Calculated properties

As2S3 (C2/m), electrons
functional: r2SCAN+SOC
remark: The undoped crystal's own electrons and holes change the coefficient by 10 μV/K or more up to 10¹⁸ per cm³ at 900 K, and the second set's often at heavier doping and lower temperature too. Those values hang on the gap, and on giving electrons and holes the same relaxation time. r2SCAN usually makes a gap too narrow. HSE06 gives these bands a gap of 1.42 eV
absolute Seebeck coefficient S(T = 900 K) at doping level N = 1e+18 cm⁻³: -500 μV/K
absolute Seebeck coefficient S(T = 900 K) at doping level N = 1e+19 cm⁻³: -471 μV/K
absolute Seebeck coefficient S(T = 900 K) at doping level N = 1e+20 cm⁻³: -276 μV/K
absolute Seebeck coefficient S(T = 900 K) at doping level N = 1e+21 cm⁻³: -82 μV/K